How well do first-principles methods describe 3R-Ta2CS2?

Lattice constant a
- calculated, r2SCAN+D3(BJ): 3.273 Å
- calculated, PBE+D3(BJ): 3.258 Å
- lab: 3.276 Å (tetradymite type, high-temperature phase)

Lattice constant c
- calculated, r2SCAN+D3(BJ): 25.56 Å
- calculated, PBE+D3(BJ): 25.12 Å
- lab: 25.62 Å (tetradymite type, high-temperature phase)